1. ordered ZrSe<sub>0.5</sub>Te<sub>1.5</sub> in P-3m1, P-3m1 order with 20% unlike pairs: PBE+D3(BJ) formation energy -0.87 eV per atom
2. InCuO in C2/c: LDA (remark: doubtful: it includes the strain energy of another functional's geometry) formation energy -0.54 eV per atom
3. Bi<sub>2</sub>Cd<sub>3</sub>S<sub>2</sub>Cl<sub>8</sub> in C2/m: r2SCAN+rVV10 (remark: doubtful: it includes the strain energy of another functional's geometry) formation energy -1.10 eV per atom
4. ordered Sc<sub>0.6</sub>In<sub>0.4</sub>N in C2/m: LDA (remark: doubtful: it includes the strain energy of another functional's geometry) formation energy -1.57 eV per atom
5. GaSc<sub>2</sub>Y<sub>2</sub>N<sub>5</sub> in R3m: SevenNet-l3i5 (machine-learned potential) formation energy -1.42 eV per atom
6. Ta3NbWMo3 in Cmm2: AM05 formation energy -0.08 eV per atom
7. Hg<sub>2</sub>Cd<sub>4</sub>STe<sub>5</sub> in P3m1: GGA-PBE formation energy -0.34 eV per atom
8. PtHfS<sub>4</sub> in C2/m: LDA (remark: doubtful: it includes the strain energy of another functional's geometry) formation energy -1.11 eV per atom
9. hexagonal CrTe: GGA-PBE (remark: not the ground state) formation energy 0.02 eV per atom
10. rutile HfO2 in P42/mnm: SevenNet-l3i5 (machine-learned potential) formation energy -3.53 eV per atom [observed: HfO2 (phase not stated): formation enthalpy -271.5 kcal/mol (298 K)]
11. CoRbAs<sub>3</sub>O<sub>9</sub> in P1: PBE+U formation energy -1.71 eV per atom
12. Ag4MgGe in P-6m2: GGA-PBE formation energy -0.02 eV per atom
13. NbW2Al in Fm-3m: LAK formation energy 0.15 eV per atom
14. MgSn4S3Se2 in Cm: SevenNet-0 (machine-learned potential) formation energy -0.59 eV per atom
15. rhombohedral B<sub>4</sub>C: LDA formation energy -0.03 eV per atom [observed: formation enthalpy -71.1 kJ/mol (298.15 K)]
16. 24R-SiC in R3m: GGA-PBE formation energy -0.27 eV per atom [observed: SiC (phase not stated): formation enthalpy -65.3 kJ/mol (298 K, marked uncertain)]